Formula	Case	Method	Remark	Result
amorphous SiO₂ surface bearing 4.1 OH per square nanometer	etch step (*O)SiCl3 + HF(g) → *OH + SiCl3F(g) (HF breaking the last Si-O back bond; once the site has reacted with 2 HCl), at the silicon atom that originally has one 1.61 Å Si-O bond and 2.01, 2.03 and 2.04 Å Si-Cl bonds, losing the 1.61 Å bond, 1.45 nm² per cell	transition-state theory on HSE06-D3(BJ)//r2SCAN+rVV10 with a CCSD(T) cluster correction	r2SCAN+rVV10 missed its lab check on barriers; one patch of a glass that a learned potential made; one site of one small amorphous model; the surface is metastable, as it has a lower form	log10 reaction rate (s⁻¹ per free site, from gas, 1 Torr, 25 °C) -14.5; log10 reaction rate (s⁻¹ per free site, from gas, 1 Torr, 250 °C) -7.3; log10 reaction rate (s⁻¹ per free site, from gas, 1 Torr, 600 °C) -3.4; log10 of the rate constant in s⁻¹ for passage from the adsorbed state through the TS at 25 °C -13.8; log10 of the rate constant in s⁻¹ for passage from the adsorbed state through the TS at 250 °C -2.6; log10 of the rate constant in s⁻¹ for passage from the adsorbed state through the TS at 600 °C 3.3
chlorine-passivated silicon (001) surface with 2×1 periodicity	reaction GeH4(g) + Cl* → GeH3* + HCl(g) (exchange with a surface group; the two bonds swap partners) at a surface Si atom, periodic surface cell, 2.36 nm²	transition-state theory on RPBE//r2SCAN+rVV10	not checked against measurements	base-10 logarithm of the per-site rate (s⁻¹, per free site) of barrier crossing from the gas at 1 Torr and 400 °C -16.5; base-10 logarithm of the per-site rate (s⁻¹, per free site) of barrier crossing from the gas at 1 Torr and 600 °C -11.9; base-10 logarithm of the per-site rate (s⁻¹, per free site) of barrier crossing from the gas at 1 Torr and 800 °C -9.0; base-10 logarithm of the per-site rate (s⁻¹, per free site) of barrier crossing from the gas at 1 Torr and 1000 °C -7.0